Formula & Space group & System & Method & Result \\
\hline
Rh$_{2}$As$_{2}$TeSe & P2$_{1}$ & - & HSE06 & formation enthalpy -0.74 eV atom⁻¹ \\
CuV$_{5}$ & Cmmm & (010)-oriented surface, 18.0 Å film & r²SCAN & N(E) within ~0.2 eV of E$_{F}$ 1.353 states/eV per atom \\
YS$_{2}$ & P2$_{1}$/c & (001)-oriented surface, 3.9 Å film & TM & ionisation energy 6.32 eV \\
In$_{2}$La$_{3}$Ge & - & (10-10) film, about 9 Å thick (on the ordered crystal's own axes) & AM05 & WF 2.62 eV \\